First-principles data

## CoMn₅Ni [R3m], under biaxial strain of -2% in the (0001) plane
r2SCAN results
calculated band gap: 0.00 eV

## Al₂BaPt [Cmcm]
HSEsol results
calculated band gap: 0.00 eV

## NbO₁₀Ta₃ [Cm], under biaxial strain of +1.6% in the (001) plane
HSE06 results
calculated band gap: 3.21 eV

## GeIr₂Zn [Fm-3m]
HSE12 results
calculated band gap: 0.00 eV